First-principles data

PBEsol gives rutile TiO2 with 4 interstitial H and 1 Ti vacancy in 8 formula units (lowest arrangement found, stress-free, space group P1, the ideal rutile cell's axes a ≤ b) (remark: the same calculation in PBEsol on the r2SCAN+rVV10 structure missed its lab check) an optical dielectric constant along the a axis of 6.13, an electronic dielectric constant ε$_∞$ along b of 6.12 and a clamped-ion dielectric constant in the c direction of 6.98.

LDA gives the perovskite phase of CaZrO$_3$ (stress-free, space group Pnma, pseudocubic axes a ≤ b ≤ c) (remark: the same calculation in PBEsol on the r2SCAN+rVV10 structure missed its lab check) an optical dielectric constant along the a axis of 4.63, an electronic dielectric constant ε$_∞$ along b of 4.72 and a clamped-ion dielectric constant in the c direction of 4.72.

PBEsol on r²SCAN+rVV10 geometries predicts that anatase TiO2 with 2 Y for Ti and 1 W for Ti in 8 formula units (lowest arrangement found, stress-free, space group P1, the ideal anatase cell's axes a ≤ b) (remark: this method missed its lab check; the anatase cell is partly reconstructed) has an optical dielectric constant along the a axis of 5.45, an electronic dielectric constant ε$_∞$ along b of 5.66 and a clamped-ion dielectric constant in the c direction of 4.99.

LDA gives Ba-doped anatase TiO$_2$ with 1 Ba on the Ti sublattice and 2 H at interstitial sites per 8 f.u. (lowest arrangement found, stress-free, space group P1, the ideal anatase cell's axes a ≤ b) (remark: the same calculation in PBEsol on the r2SCAN+rVV10 structure missed its lab check) an optical dielectric constant along the a axis of 5.84, an electronic dielectric constant ε$_∞$ along b of 5.95 and a clamped-ion dielectric constant in the c direction of 5.53.

LDA predicts that the perovskite phase of LaScO$_3$ ((111) film at 0% biaxial strain, space group P21/c, pseudocubic axes a ≤ b ≤ c) (remark: the same calculation in PBEsol on the r2SCAN+rVV10 structure missed its lab check; functionals give different space groups) has an optical dielectric constant along the a axis of 5.00, an electronic dielectric constant ε$_∞$ along b of 5.15 and a clamped-ion dielectric constant in the c direction of 5.15.

LDA gives a (111) superlattice of perovskite SrTiO3 and CaZrO3 (3 and 1 cation planes in turn, stress-free, space group R3, pseudocubic axes a ≤ b ≤ c) (remark: the same calculation in PBEsol on the r2SCAN+rVV10 structure missed its lab check) an optical dielectric constant along the a axis of 5.65, an electronic dielectric constant ε$_∞$ along b of 5.64 and a clamped-ion dielectric constant in the c direction of 5.63.

LDA predicts that TiO$_2$ (anatase, 8 f.u. cell, 6 Sn in place of Ti) (one quasi-random cell, stress-free, space group C2/m, the ideal anatase cell's axes a ≤ b) (remark: the same calculation in PBEsol on the r2SCAN+rVV10 structure missed its lab check) has an optical dielectric constant along the a axis of 4.55, an electronic dielectric constant ε$_∞$ along b of 4.48 and a clamped-ion dielectric constant in the c direction of 4.57.

PBEsol predicts that perovskite SrTiO$_3$:Hf (1 Hf_Ti per 4 f.u.) ((001) film at +1% biaxial strain, space group P1, pseudocubic axes a ≤ b) (remark: the same calculation in PBEsol on the r2SCAN+rVV10 structure missed its lab check; for one orientation of the dopants) has an optical dielectric constant along the a axis of 5.41, an electronic dielectric constant ε$_∞$ along b of 5.40 and a clamped-ion dielectric constant in the c direction of 5.46.